{"compound": "InGa3PAs2Sb", "space_group": "Pm", "method": "GGA-PBEsol", "mean distance from Ga to its 4 nearest neighbours [Å]": 2.502, "mean distance from In to its 4 nearest neighbours [Å]": 2.621}
{"compound": "YGaAlN3", "space_group": "Cm", "method": "GGA-PBE", "mean distance from Ga to its 4 nearest neighbours [Å]": 1.970}
{"compound": "Al4Ga3InP6As2", "space_group": "#6", "method": "GGA-PBEsol", "mean distance from Ga to its 4 nearest neighbours [Å]": 2.391, "mean distance from In to its 4 nearest neighbours [Å]": 2.511}
{"compound": "AlGaIn4P6", "space_group": "#6", "method": "GGA-PBE", "mean distance from Ga to its 4 nearest neighbours [Å]": 2.429, "mean distance from In to its 4 nearest neighbours [Å]": 2.562}
{"compound": "Ga3Al3In2As8", "space_group": "#5", "method": "r²SCAN", "mean distance from Ga to its 4 nearest neighbours [Å]": 2.479, "mean distance from Al to its 4 nearest neighbours [Å]": 2.473}
{"compound": "InAl3Ga2N6", "space_group": "Pm", "method": "GGA-PBE", "mean distance from Ga to its 4 nearest neighbours [Å]": 1.988, "mean distance from Al to its 4 nearest neighbours [Å]": 1.919}
{"compound": "In3Ga2AlP6", "space_group": "Pm", "method": "GGA-PBE", "mean distance from Ga to its 4 nearest neighbours [Å]": 2.414, "mean distance from In to its 4 nearest neighbours [Å]": 2.554}
{"compound": "Al2Ga2P3As", "space_group": "#8", "method": "GGA-PBE", "mean distance from Ga to its 4 nearest neighbours [Å]": 2.414}
{"compound": "GaAlIn2P3As", "space_group": "#8", "method": "r²SCAN", "mean distance from Ga to its 4 nearest neighbours [Å]": 2.397, "mean distance from Al to its 4 nearest neighbours [Å]": 2.401}
{"compound": "Ga4AlP4Sb", "space_group": "#8", "method": "GGA-PBE", "mean distance from Ga to its 4 nearest neighbours [Å]": 2.456, "mean distance from Al to its 4 nearest neighbours [Å]": 2.403}
{"compound": "Al3GaInAs5", "space_group": "#8", "method": "GGA-PBEsol", "mean distance from Ga to its 4 nearest neighbours [Å]": 2.460, "mean distance from In to its 4 nearest neighbours [Å]": 2.610}
{"compound": "Ga3LuO6", "space_group": "#8", "method": "GGA-PBE", "mean distance from Ga to its 4 nearest neighbours [Å]": 1.930}
{"compound": "GaAl3In2N6", "space_group": "#8", "method": "GGA-PBE", "mean distance from Ga to its 4 nearest neighbours [Å]": 1.993, "mean distance from Al to its 4 nearest neighbours [Å]": 1.935}
{"compound": "Cs2AlGaS4", "space_group": "C2", "method": "r²SCAN", "mean distance from Ga to its 4 nearest neighbours [Å]": 2.284, "mean distance from Al to its 4 nearest neighbours [Å]": 2.258}
{"compound": "Au3InGa2Sb2", "space_group": "Pmm2", "method": "GGA-PBE", "mean distance from Ga to its 4 nearest neighbours [Å]": 2.665}
{"compound": "GaAl2In2As4Sb", "space_group": "#8", "method": "r²SCAN", "mean distance from Ga to its 4 nearest neighbours [Å]": 2.492, "mean distance from Al to its 4 nearest neighbours [Å]": 2.535}